Computed values

At the r2SCAN meta-GGA level, Be3Co (space group I4/mmm) shows a bulk modulus of 163 GPa.
At the r2SCAN meta-GGA level, NiNb48Si15 (space group P1) shows a bulk modulus of 190 GPa.
At the r2SCAN meta-GGA level, Zn2MnBa2As2O2 (space group I4/mmm) shows a bulk modulus of 68 GPa.
According to r²SCAN+U, CrCuSbO6 (space group P42nm) has a bulk modulus of 216 GPa.